orthorhombic tungsten ditelluride, neutral Te vacancy (VTe) (site 1 of 4), 24-atom cell, Te-rich growth conditions by rev-vdW-DF2 (remark: doubtful: it includes the strain energy of another functional's geometry) -> formation enthalpy 2.15 eV
HfZrSeS3, two-dimensional (2D) nanosheet by HSE06@PBE -> computed bandgap energy 1.69 eV
In4Se3S (Cm), sheet, 2 layers by r2SCAN+D3(BJ) -> mean distance to the closest neighbouring atom 2.599 Å, distance between the outermost atomic planes 13.78 Å, mean interlayer d-spacing 8.404 Å
Pb2GeSn (R3m), Sb substituting for Ge, 25% Sb by r2SCAN -> unit-cell parameter a 4.703 Å, c lattice constant 22.89 Å, avg. dopant–NN distance (4 neighbors) 2.987 Å, change in average atomic volume 3.479 %